DFT results

1. Bi₄As₂Se₃ (P3̄m1, No. 164): rVV10 elastic constant C44 32.27 GPa, Poisson's ratio (Hill average) 0.243